Calculated properties

At the DFT-LDA level, the monoclinic Nb5V(110) surface (C2/m, no. 12) (12.2 Å thick) shows a work function Φ of 3.4 eV.